Simulation summary

Zr3Se2 in No. 139 by r2SCAN+rVV10 => mean Bader basin volume (Zr) 18.8 Å³, mean Bader basin volume (Se) 25.9 Å³